Q: What does optB86b-vdW give for monoclinic LiAuI$_{4}$ (Pc)?
A: The magnetic moment is 0.00 Bohr magnetons per atom.

Q: What does r2SCAN+rVV10 give for orthorhombic Cs$_{2}$ZnCl$_{2}$F$_{2}$ (Cmcm)?
A: The magnetic moment is 0.00 Bohr magnetons per atom.

Task: estimate the r2SCAN result for orthorhombic LiCoSeS (I2$_{1}$2$_{1}$2$_{1}$).
Answer: magnetic moment 0.00 Bohr magnetons per atom

Task: estimate the r2SCAN+rVV10 result for tetragonal SrAl$_{2}$Se$_{4}$ (I$\bar{4}$).
Answer: magnetic moment 0.00 Bohr magnetons per atom